DFT results

formula; space group; functional; result
Li4FeZrO6; C2; r2SCAN+U; VB1–VB2 splitting in the spin channel of the VBM 0.90 eV
AgNi4S8; No. 216; HSE06; calculated spin-resolved band gap (one channel) 1.11 eV
C14H15NO5; P-1; r2SCAN+rVV10; "⟨V_Bader⟩(C) 8.8 Å³; ⟨V_Bader⟩(H) 6.2 Å³; ⟨V_Bader⟩(O) 14.8 Å³; ⟨V_Bader⟩(N) 13.1 Å³"
Cu3Si; P63/mmc; r2SCAN; "ratio of absorption cross-section to particle volume for a small sphere suspended in water at wavelengths of 400 to 700 nm 15 μm²/μm³; ratio of absorption cross-section to particle volume for a small sphere suspended in water at wavelengths of 700 to 1350 nm 8.2 μm²/μm³"
SrLa2SnO6; R-3; HSE06; calculated E_gap 5.35 eV
ordered Sr2Ga0.5Al0.5; No. 123; r2SCAN; "reflectance at a wavelength of 450 nm 42 %; reflectance at a wavelength of 550 nm 56 %; reflectance at a wavelength of 633 nm 64 %; reflectance at a wavelength of 650 nm 65 %"
Sr6Si2O; No. 14; r2SCAN; E_g (r2SCAN, no SOC) 0.40 eV
HfNiPdGa; F-43m; r2SCAN; E_f -0.61 eV atom⁻¹
Mg14ZnNiO16; No. 123; r2SCAN+U; m_e* along c 47 m_0
NaCuScTe3; P21/m; r2SCAN+rVV10; DOS at the Fermi level 0.35 per eV per atom
Mg4AuIn3; No. 123; r2SCAN; "G 12.8 GPa; E-modulus 35.4 GPa; Poisson's ratio 0.39; mass per unit volume 6.17 g cm⁻³; bulk modulus (K) 52.4 GPa; universal anisotropy 3.2"
Co3Ga4; C2/m; r2SCAN; mean atomic volume 13.2 Å³ per atom
C24H34O6; No. 5; r2SCAN+rVV10; E_f -0.22 eV atom⁻¹
Cs2LiPa2Se6; No. 12; HSE06; calculated minimum direct band gap 1.07 eV
YCo3GeB; No. 191; r2SCAN with spin–orbit coupling; "magnetic anisotropy constant K -0.044 MJ/m³; MCA energy -0.0068 meV per magnetic atom"
LaIn2Sn; No. 123; r2SCAN; "width of the energy range where the principal components of Re ε differ in sign 0.00 eV; mean ε2 over 800–2500 nm (interband only, no Drude term) 42"